Simulation summary

| Formula | Space group | System | Method | Remark | Substitution energy E_sub [eV] |
|---|---|---|---|---|---|
| NbO4Y | P2/c | substitutional N impurity at the O site (N_O) (4-fold site), substituted fraction x = 1/16 | PBE | - | 5.11 |
| Ge3Sn | Pmn21 | substitutional As impurity at the Sn site (As_Sn) (site 1 of 2), substituted fraction x = 1/8 | LDA | - | 0.28 |
| CrNaSe2 | R-3m | substitutional Mg impurity at the Na site (Mg_Na), substituted fraction x = 1/7 | PBE | doubtful: it includes the strain energy of another functional's geometry | 0.68 |
| zincblende GaSb | - | substitutional Se impurity at the Sb site (Se_Sb), substituted fraction x = 1/16 | PET-OMAD-S (machine-learned potential) | - | -0.50 |
| GaInS2 | R3m | substitutional Pb impurity at the In site (Pb_In), substituted fraction x = 1/7 | r2SCAN | doubtful: it includes the strain energy of another functional's geometry | 1.91 |
| Pb2SSe | R-3m | substitutional Bi impurity at the Pb site (Bi_Pb), biaxially strained by +1.5% in the (0001) plane ({111} in cubic notation), substituted fraction 1/14 | PET-OMAD-S (machine-learned potential) | - | 0.58 |
| Pt2Bi3Sb | R-3 | Al substituting for Sb, 1 in 4 | r2SCAN | - | 0.66 |
| Al5As6Ga | P3m1 | substitutional Zn impurity at the Al site (Zn_Al) (site 4 of 5), substituted fraction x = 1/15 | PBE | - | 1.15 |
| AsCdMg2P | P3m1 | substitutional Cu impurity at the Cd site (Cu_Cd), substituted fraction x = 1/6 | PBE | - | 0.19 |
| K6O7Si2 | P21/c | substitutional Cl impurity at the O site (Cl_O) (site 3 of 4), substituted fraction x = 1/14 | PBEsol | - | 3.66 |
| GaIn3Se2Te2 | P3m1 | substitutional P impurity at the Se site (P_Se) (next to 3 Ga), substituted fraction x = 1/8 | PBEsol+D3 | doubtful: it includes the strain energy of another functional's geometry | 1.15 |
| A15 AlV3 | - | substitutional Si impurity at the Al site (Si_Al), substituted fraction x = 1/8 | PET-OMat-S (machine-learned potential) | - | -1.32 |
| AlAs4Ga3 | Pmm2 | substitutional Ge impurity at the Ga site (Ge_Ga) (site 2 of 2), substituted fraction x = 1/12 | LDA | - | 1.47 |
| Al2As3In | C222 | substitutional Ge impurity at the As site (Ge_As) (next to 3 Al and 1 In), substituted fraction x = 1/12 | LDA | - | 1.59 |
| GaTi2 | P63/mmc | substitutional In impurity at the Ga site (In_Ga), substituted fraction x = 1/12 | PBEsol | doubtful: it includes the strain energy of another functional's geometry | 1.04 |
| GeSi9 | Cm | substitutional P impurity at the Si site (P_Si) (site 3 of 9), substituted fraction x = 1/27 | r2SCAN | - | 0.48 |